DFT results

the reactant complex of the gas-phase protolysis Ir(MeCp)(cod) + HCOOH → Ir(HCOO)(cod) + MeCpH (singlet; MeCpH: 1-methylcyclopentadiene, cod: 1,5-cyclooctadiene) was studied in ωB97X-D3(BJ), where its distance between the H and C atoms that become bonded in the reaction equals 2.69 Å and its Mayer bond order of the new H–C bond made by the reaction equals 0.03. the transition state of the gas-phase protolysis Si(CH3)3(N(CH3)2) + N2H4 → Si(CH3)2(N(CH3)2)(NHNH2) + CH4 (singlet pathway) was studied in ωB97X-D3(BJ), where its distance between the H and C atoms of the bond being made equals 1.61 Å and its H–C Mayer bond order (forming bond) equals 0.36.